crystal & symmetry & system & functional & work function φ [eV] & measured \\
\hline
RuIr & P4/mmm & (110) surface, 5.7 Å film & PBE & 5.12 & - \\
ZrN & - & (10$\bar{1}$0)-oriented slab, ~8 Å thick, outermost Zr replaced by Ta & PBE & 3.78 & - \\
orthorhombic PtSi & Pnma & (100) surface, 8.4 Å film & revPBE & 4.93 & PtSi (Pnma): work function 4.97 eV \\
PdPtGeSi & Pmn2$_1$, No. 31 & (100) surface, 7.1 Å thick layer & PBEsol & 4.77 & - \\